First-principles data

1. Ca4NiO6 in R-3c: r2SCAN+U pressure dependence ∂ν$_{i}$/∂P of the highest-frequency vibration 4.8 cm-1/GPa, Grüneisen parameter of the highest-frequency mode 1.03, lowest mode Grüneisen parameter γ$_{i}$, excluding modes below 50 cm-1 0.8, bulk modulus B 124 GPa